Crystal  Symmetry  Functional  Formation energy [eV/atom]
Y4GeSiC  Cmcm  DFT-r2SCAN  -0.74